Formula & Symmetry & Case & Functional & Remark & Result \\
\hline
hydroxylated monoclinic HfO2(-111) surface (2.3 terminal OH/nm², 2.3 bridging OH/nm²) & - & Cl atom (bonded to Ta, and to Hf of the surface; Cl-Ta 2.53 Å, Cl-surface Hf 2.89 Å) of intact adsorbed TaCl5, coverage 0.76 per nm² & HSE06 ΔSCF on r2SCAN+rVV10 geometries & its lab check passed, but had no case like this; a bond of the surface opens & Cl 2p3/2 BE (vs. E_vac of the adsorbate-free surface, one-point calibration to experiment) 203.82 eV \\
bare Ru(0001) & - & tetrakis(ethylmethylamido)hafnium adsorbed on a full inhibitor layer of pyridine (bound by pyridine → pyridine*; 2.5 per nm²), 1.57 nm² cell & r2SCAN+rVV10 & not checked against measurements; the inhibitors move aside, over an unknown barrier & molecular E_ads, negative for exothermic adsorption -0.31 eV \\
amorphous WO3 surface bearing 4.1 OH groups per square nanometer, a model of the native oxide on W metal & - & reaction [C2H3O2]* + Hf(NMe2)4 → NMe2* + [C2H3O2]Hf(NMe2)3 (Hf(NMe2)4 = tetrakis(dimethylamido)hafnium) at a full inhibitor layer of acetic acid (bound by AcOH + OH* → C2H3O2* + H2O; 3.4 per nm²), 1.46 nm² cell, gas at 10 Pa & transition-state theory on r2SCAN+rVV10 & not checked against measurements; from a constrained structure, not a true saddle; may be too low, as electrons probably enter the slab's coarsely sampled conduction band; one patch of a glass that a learned potential made; with estimated vibrations & log10(r_net / s⁻¹) per site at 150 °C, competing reactions neglected -10.1; log10(r_net / s⁻¹) per site at 250 °C, competing reactions neglected -9.2; log10(r_net / s⁻¹) per site at 350 °C, competing reactions neglected -8.6 \\
a-In–Ga–Zn–O with cation ratio In:Ga:Zn = 2:1:1 & - & O atom (bonded to 1 In, 1 Ga and 1 Zn; 2.56 Å from the defect) at interstitial H (charge -1; as H on metal; nearest metals Zn at 1.7 Å, Zn at 1.7 Å, In at 2.5 Å, Ga at 3.0 Å and Zn at 3.2 Å) & HSE06 on r2SCAN geometries & such values missed their lab check; a learned potential made the glass; usually not the lowest form at this charge & ¹⁷O QCC (C_Q) 5.42 MHz \\
beta-Si3N4 & P63/m & C on Si's site next to interstitial H, charge +1 & r²SCAN & such values missed their lab check & initial-state shift in N 1s core-electron binding energy (ΔCEBE) from its perfect-crystal value, for a single atom 1.5 Å from the defect center 2.12 eV; initial-state shift in N 1s core-electron binding energy (ΔCEBE) from its perfect-crystal value, for a single atom 1.7 Å from the defect center 0.09 eV; initial-state shift in N 1s core-electron binding energy (ΔCEBE) from its perfect-crystal value, for a single atom 1.8 Å from the defect center 2.25 eV; initial-state shift in N 1s core-electron binding energy (ΔCEBE) from its perfect-crystal value, for a single atom 2.0 Å from the defect center 2.03 eV; initial-state shift in Si 2p core-electron binding energy (ΔCEBE) from its perfect-crystal value, for a single atom 2.5 Å from the defect center 1.06 eV; initial-state shift in N 1s core-electron binding energy (ΔCEBE) from its perfect-crystal value, for a single atom 2.8 Å from the defect center 0.78 eV \\
amorphous Ga-Zn-O with Ga:Zn = 1:5 & - & Zn atom (neighbours O at 1.91, 1.95 and 1.95 Å; nearest metal Zn at 2.77 Å; 3.96 Å from the defect) at an O vacancy holding one H (charge 0; as H on metal; the missing O was bonded to 4 Zn; nearest metals Zn at 1.8 Å, Zn at 1.8 Å, Zn at 2.2 Å, Zn at 2.7 Å and Zn at 3.3 Å) & HSE06 on r2SCAN geometries & not checked against measurements; a learned potential made the glass; it may ionize in a larger cell; the isotropic part lacks core polarization; this form is never the stable one in HSE06 & isotropic ⁶⁷Zn hyperfine coupling constant 193 MHz; smallest-magnitude ⁶⁷Zn A-tensor principal component 182 MHz; principal ⁶⁷Zn hyperfine coupling constant of intermediate magnitude 183 MHz; largest-magnitude principal value of the ⁶⁷Zn hyperfine tensor 214 MHz \\
the hcp Ru(0001) / P63/mmc Al3Ir(11-20) junction & - & listed from the bottom up, matched at 17:2 surface cells, strained by up to 2.5%, each crystal's close-packed rows turned from the last one's by 9° & r2SCAN + Landauer transport & this method missed its lab check on sharp joins of pure metals; an idealized interface; sensitive to the cell, as the crystal has few channels & area-normalized resistance 6.31 fΩ m²; mean electron reflection probability for incidence from the lower Ru 93.5 %; R̄ (incident from the upper Al3Ir) 44.3 %; ballistic Landauer conductance per unit area 0.1090 ×10¹⁵ S/m² \\
ZrO2 (polar orthorhombic Pca2₁) doped with Al on 6.25% of the cation sublattice and charge-balanced by vacancies on 1.56% of O sites & - & clamped to the polar phase's (001) plane at -1% biaxial strain, in its own lowest orientation, one quasi-random Zr30Al2O63 cell & HSE06 on r2SCAN+rVV10 geometries & not checked against measurements & total energy relative to the ferroelectric orthorhombic (Pca2_1) film 0.0 meV per formula unit \\
Cu adatom on fcc Cu(331) & - & in a larger cell of 180 sites, ideal cut & r²SCAN & this method missed its lab check & barrier height for migration along the [-110] direction 0.34 eV; migration energy perpendicular to [-110] 0.85 eV \\
V_O near the a-HfO2/a-SiO2 interface & - & 2.0 Å into the amorphous HfO2 from interface 1, total charge 0, reaction: among the atoms of the O vacancy + H2, a step that breaks Hf-H, Hf-O, Hf-H, Hf-O, Hf-O and Hf-H and forms Hf-O, Hf-H, Hf-O, Hf-O, Hf-O, Hf-O, Hf-H, Hf-H and O-Si & RPBE & one path at one site in one model; a more direct path may be much lower; may include a change elsewhere in the stack; a doubtful saddle; no saddle lies above both ends; not checked against measurements & reverse energy barrier 1.33 eV \\
Zn⁺ + F⁻ ion-pair channel in gas-phase electron–ZnF collisions & - & - & CCSD(T)//ωB97X-D3(BJ) & not checked against measurements & minimum energy thermochemically required for the reaction at 0 K 8.98 eV \\
(001)-oriented Si with an otherwise H-saturated 2×1 surface reconstruction & - & reaction CH2CH(CH3)2* → H* + CH2C(CH3)2(g) (β-hydride elimination; the group's β H atom goes to the Si atom that bore the alkyl) at the two atoms of one dimer (Si-CH2CH(CH3)2 and Si-H), 2.36 nm² cell & transition-state theory on r2SCAN+rVV10 & not checked against measurements & log₁₀(k/s⁻¹) for barrier crossing at 400 °C -7.4; log₁₀(k/s⁻¹) for barrier crossing at 600 °C -2.6; log₁₀(k/s⁻¹) for barrier crossing at 800 °C 0.4; log₁₀(k/s⁻¹) for barrier crossing at 1000 °C 2.5 \\
a-InGaZnO4 & - & In atom (bonded to 5 O at 2.06 to 2.26 Å), defect-free, quenched sample 1 & r²SCAN & such values missed their lab check, which had only other elements; a learned potential made the glass & ¹¹⁵In nuclear quadrupole coupling constant (C_Q) 308 MHz; quadrupolar asymmetry parameter ηQ 0.83 \\
ordered Ge0.25Si0.75 & P-4m2, No. 115 & substitutional strontium impurity at the silicon site, an ordered alloy, on the 2g site with 2 Si + 2 Ge neighbours at a mean 2.38 Å & HSE & this method missed its lab check & q_max (stable charge states) 1 e \\
gas-phase reaction SnH3(OEt) → SnH3(OH) + C2H4 & - & - & ωB97M(2)//PBE0-D3(BJ) & not checked against measurements & enthalpy of reaction at 298 K 56.6 kJ mol⁻¹ \\
H_i in a-In-Ga-Zn-O (In:Ga:Zn = 1:4:1) & - & Fermi level at the conduction band minimum, against ½H2 & HSE & a learned potential made the glass; not checked against measurements; some of its traps are shallow in r2SCAN, and may ionise in a larger cell & standard deviation of the defect formation energy across sites (q = -1) 0.33 eV \\
O_i in a-In-Ga-Zn-O (In:Ga:Zn = 2:3:1) & - & at a site where it rests at charge 0 as a peroxide ion, with O bonded to Ga at 2.11 Å, In at 2.20 Å, In at 2.54 Å, and O bonded to Ga at 2.16 Å, In at 2.17 Å, In at 2.48 Å & r²SCAN & a learned potential made the glass; not checked against measurements, and a related check on crystals missed; a single hole may be bound too weakly; one site in one model; includes a lasting rearrangement of the glass; a lower form of another sort isn't counted & effective Hubbard correlation energy U of the defect -0.70 eV \\
acac* → CH3CCHC(CH3)O* + O* reaction on aluminum/rhodium-terminated RhAl(110) & - & acac: acetylacetonate & harmonic transition-state theory on RPBE//rev-vdW-DF2 & - & log10 kf(200 °C) in s⁻¹ 8.2; log10 kf(300 °C) in s⁻¹ 9.0; log10 kf(400 °C) in s⁻¹ 9.5; log10(k_rev/s⁻¹) at 300 °C, per site at unit coverages 6.5 \\
gaseous CoH2F & - & name: fluorodihydridocobalt & ωB97M-V//ωB97X-D3(BJ) & a ground state's spin is unsure; a species has a lower, rearranged form; spin-contaminated & Co 3d character of the vertically ionized orbital 92 %; F 2p character of the vertically ionized orbital 7 %; r_rms (ionized orbital, vertical ionization) 0.8 angstrom \\
monoclinic ZrO2, space group P21/c, with Gd on 3.12% and Nb on 3.12% of cation sites & - & stress-free, one quasi-random Zr30GdNbO64 cell & GGA-PBEsol & not checked against measurements & energy above the polar orthorhombic phase (Pca2_1) -48.4 meV per formula unit \\
gaseous LaI2⁻ & - & singlet, anion of: lanthanum diiodide & ωB97X-D3(BJ) & - & harmonic wave number ν̃ of vibration 1 of 3 in order of increasing energy 16 cm^-1; harmonic wave number ν̃ of vibration 2 of 3 in order of increasing energy 136 cm^-1; harmonic wave number ν̃ of vibration 3 of 3 in order of increasing energy 200 cm^-1 \\
clean AlAs(110) & - & gain peak (mostly the antisymmetric C-H stretch of CH3 bonded to C; the highest in wavenumber of 3 such) in the infrared difference spectrum (after less before, reacting groups only, field normal to the surface, 20 cm-1 line width) of the step AsH2C(CH3)3(g) → AsHC(CH3)3* + H* (at two bonded surface atoms (bare Al and bare As)), 1.4 nm² cell & r2SCAN+rVV10 & not checked against measurements; the product may have lower forms & per-cell gain in infrared absorption intensity, given as that of one equally tall line 11 km/mol \\
alpha-quartz germanium oxide & P3121, No. 152 & substitutional ruthenium impurity at the germanium site & r²SCAN & this charge state isn't settled & nearest-neighbor Ru-O distance (charge state 0) 1.84 angstrom; Δr(Ru) from the lattice site, q = 0 0.34 angstrom \\
β-gallia & - & substitutional scandium impurity at the gallium site, octahedral Ga site, neutral, 1e20 defects/cm³, averaged over directions & r2SCAN + T-matrix and Boltzmann transport & this method missed its lab check & lattice thermal conductivity κL at 300 K in the mass-only approximation for defect scattering 18.5 W/(m·K); κL (300 K, defect IFC perturbation only) 18.1 W/(m·K) \\
the gas-phase dissociative ionization e⁻ + CoCp(NH3) → CoCp + NH3⁺ + 2 e⁻ & - & - & r2SCAN-D4//ωB97X-D3(BJ) & not checked against measurements & minimum energy thermochemically required for the reaction at 0 K 11.41 eV \\
a-In–Ga–Zn–O with cation ratio In:Ga:Zn = 5:1:3 & - & O atom (bonded to 3 In at 2.12 to 2.26 Å), defect-free, quenched sample 2 & r²SCAN & such values missed their lab check; a learned potential made the glass & ¹⁷O QCC (C_Q) 6.46 MHz; quadrupolar asymmetry parameter ηQ 0.55 \\
loss of one H atom from adsorbed SiHF2 to the surface, forming SiF2* and H*, on Si-terminated WSi2(112) in the tetragonal phase & - & - & harmonic transition-state theory on r2SCAN+rVV10//rev-vdW-DF2 & the same calculation in rev-vdW-DF2 missed its lab check on barriers & log10 kf(200 °C) in s⁻¹ 5.2; log10 kf(300 °C) in s⁻¹ 6.4; log10 kf(400 °C) in s⁻¹ 7.2; log10(k_rev/s⁻¹) at 300 °C, per site at unit coverages 3.3 \\
bare cobalt(0001) & - & reaction Hf(NMe2)4 → Hf(NMe2)3* + NMe2* (Hf(NMe2)4 = tetrakis(dimethylamido)hafnium) at a full inhibitor layer of (dimethylamino)trimethylsilane (bound by SiMe3(NMe2) → SiC5H14N* + ½ H2; 2.0 per nm²), 1.47 nm² cell & optB88-vdW//r2SCAN+rVV10 & not checked against measurements; a structure isn't fully relaxed; from a constrained structure, not a true saddle; the inhibitors move aside, over an unknown barrier & transition-state energy relative to the separated reactants 1.17 eV; activation barrier from the adsorbed state 2.27 eV \\
oxidative addition step Ir(acac)(CO)2 (g) + NH3 (g) → IrH(acac)(NH2)(CO)2 (g) & - & acac: acetylacetonate & PBE0-D3(BJ)//ωB97X-D3(BJ) & the same calculation in ωB97M-V missed its lab check on activation energies & enthalpy of the singlet transition state relative to the separated reactants at 298 K 156.5 kJ mol⁻¹ \\
dissociative attachment process e + BCl3(PH3) → Cl + BCl2(PH3)⁻ in the gas phase & - & - & B2GP-PLYP-D3(BJ)//ωB97X-D3(BJ) & not checked against measurements & minimum energy thermochemically required for the reaction at 0 K 3.57 eV \\
the second transition state in the aqueous cleavage of the Si-O bond of Si(OSiH3)2Cl-OSiH3 (a cluster model of SiO2) by OH⁻ & - & 3 further explicit waters, etchant at 1 mol/L, associative path; at this point: Si-O breaks and H transfer & ωB97M-V/SMD//B3LYP-D4 & - & Wiberg bond order between the central Si and the leaving O 0.18; intrinsic atomic orbital (IAO) charge on the Si center 1.73 e; IAO charge q(O) of the leaving atom -1.05 e \\
B4 zinc(II) oxide & - & substitutional palladium impurity at the zinc site, net spin 2 μB at charge 0 and 1 μB at charge -1 & r²SCAN & one charge would lose its carrier to a band & mass-weighted structural difference ΔQ = (Σ mi ΔR_i²)^½ between charge states 0 and -1 4.73 amu^½ Å; largest atom displacement on changing charge state, 0/-1 0.41 angstrom \\